Calculated properties

HSE06-D3(BJ)//r2SCAN+rVV10 predicts that the reaction C5H9O2* + H2 → tBuCOOH + H* at a full inhibitor layer of pivalic acid (bound by tBuCOOH + OH* → C5H9O2* + H2O; 2.8 per nm²) on amorphous SiO2 with 4.1 OH per nm² (1.45 nm² cell) (remark: r2SCAN+rVV10 missed its lab check on layers' densities and losses; one patch of a glass that a learned potential made; the slab has a lower form) has an activation barrier relative to the adsorbed state of 1.90 eV, a TS energy relative to separated reactants of 1.77 eV, a reaction energy from the separated reactants to the adsorbed products of 0.46 eV, an E(separated products) − E(separated reactants) of 1.02 eV and a reaction energy for desorption of the gaseous product of 0.56 eV. HSE06-D3(BJ)//r2SCAN+rVV10 gives the etch step (*O)2(*SiF)SiF + HF(g) → (*O)(*SiF)SiF2 + *OH (HF breaking the Si-O back bond; O inserted in two of its back bonds) on Si(100)-(2×1), with one F on each dimer atom (1.18 nm² cell) (remark: r2SCAN+rVV10 missed its lab check on barriers) an Ea (from the adsorbed state) of 0.91 eV, a barrier height relative to the separated reactants of 0.66 eV, a reverse barrier of 1.06 eV and an overall reaction barrier, taken as the greatest climb from any state to one after it of 0.91 eV. HSE06-D3(BJ)//r2SCAN+rVV10 gives the reaction N-H* + SiMe3(NEt2) → N-SiMe3* + HNEt2 (first ligand exchange) on β-Si3N4(0001) with 6.0 surface NH2 and 6.0 surface NH species per square nanometre (lateral cell area of 1.50 nm²) (remark: r2SCAN+rVV10 missed its lab check on barriers; a higher saddle may lie on the way) an Ea from the adsorbed state of 1.80 eV and a transition state energy with respect to the isolated reactants of 1.12 eV. rev-vdW-DF2//r2SCAN+rVV10 predicts that the etch step (*Ge)GeF3 + HF(g) → *GeH + GeF4(g) (HF breaking the last Ge-Ge back bond; once the site has reacted with 2 HF) on Si0.5Ge0.5(100)-2×1 capped with one H per dimer atom (A = 1.22 nm² per surface cell) (remark: r2SCAN+rVV10 missed its lab check on barriers; a lower path may exist; one random arrangement of the alloy) has an Ea from the adsorbed state of 2.08 eV, a TS energy relative to separated reactants of 1.69 eV and a reverse barrier height referenced to the adsorbed products of 1.43 eV.